First-principles data

C15H15Cl5Cu5N3S3 (space group Cm), (010) surface, ending in H over H, CN, C2H2 and Cl, from the bulk band edges / HSE06 hybrid DFT / ionization energy 3.7 eV
ordered MoSe0.5S1.5 (space group #156), V(S), 1b site (1/3, 2/3, 0.88), under the growth conditions most favorable for the defect / r²SCAN+rVV10 with HSE06 band edges / formation energy with the Fermi level at midgap 1.80 eV